PBEsol gives wurtzite Al0.67Sc0.33N with Ga on 16.7% of the cation sites ((0001) film at -1% biaxial strain, one quasi-random Al24Sc16Ga8N48 cell) (remark: not checked against measurements) a lattice constant a of 3.241 Å and a lattice constant c of 5.102 Å.
PBEsol predicts that a perovskite CaTiO₃ supercell of 8 formula units with 1 Ti replaced by Ca and 1 O removed (lowest arrangement found, stress-free, space group P1, pseudocubic axes a ≤ b ≤ c) (remark: not checked against measurements) has a lattice constant a of 3.833 Å, a lattice constant b of 3.845 Å, a lattice constant c of 3.864 Å, a volume per formula unit of 56.92 Å³, a mean bond angle at the anions that join octahedra of 151.7 degrees and a largest deviation of a cell angle from 90° of 1.5 degrees.
r²SCAN predicts that polar orthorhombic (Pca21) ZrO2 with Sc on 6.25% of the cation sites, compensating vacancies on 1.56% of the O sites and uncompensated vacancies on 3.12% of the O sites (stress-free, one quasi-random Zr30Sc2O61 cell) (remark: not checked against measurements) has a lattice constant a of 5.273 Å, a lattice constant b of 5.070 Å and a lattice constant c of 5.093 Å.
r2SCAN+rVV10 gives Ga/W co-substituted anatase TiO₂ with 2 Ga and 1 W on the Ti sublattice per 16 f.u. (lowest arrangement found, stress-free, space group P-4m2, the ideal anatase cell's axes a ≤ b) (remark: not checked against measurements) a lattice constant a of 3.773 Å, a lattice constant b of 3.773 Å, a lattice constant c of 9.594 Å and a volume per formula unit of 34.14 Å³.
LDA gives the perovskite phase of AgNbO₃ (stress-free, space group P21/c, pseudocubic axes a ≤ b ≤ c) (remark: this method missed its lab check) a lattice constant a of 3.863 Å, a lattice constant b of 3.863 Å, a lattice constant c of 3.909 Å and a volume per formula unit of 58.26 Å³.
LDA predicts that rutile TiO₂–SnO₂ with (001) superlattice ordering (3 and 1 cation planes in turn, stress-free, space group Imma, the ideal rutile cell's axes a ≤ b) (remark: not checked against measurements) has a lattice constant a of 4.604 Å, a lattice constant b of 4.604 Å, a lattice constant c of 2.990 Å, a volume per formula unit of 31.69 Å³ and a largest deviation of a cell angle from 90° of 0.3 degrees.
HSE06 gives wurtzite-type GaN with antimony substituted on 25% of the cation sites (stress-free, one quasi-random Ga36Sb12N48 cell) (remark: not checked against measurements) a lattice constant a of 3.319 Å and a lattice constant c of 5.292 Å.
LDA gives cation-codoped polar orthorhombic HfO₂ containing Sc (3.12% of cation sites) and Ta (3.12% of cation sites) (stress-free, one quasi-random Hf30ScTaO64 cell) (remark: not checked against measurements) a lattice constant a of 5.178 Å, a lattice constant b of 4.972 Å and a lattice constant c of 4.993 Å.